Calculations on the reaction W-O + HBr → W-Br + H-O of one molecule with one W-O bond in glassy WO3 (before the molecule approaches to attack W with 5 O neighbours, at one 2.02 Å bond chosen for a low-lying transition state, the departing O joined to 2 W at 145° to the bond) with r2SCAN+rVV10 (remark: a learned potential made the glass; its cells are open ones, with large voids) yield a Bader charge on the attacked W atom of 3.00 e and a Bader charge on the leaving O atom of -1.03 e.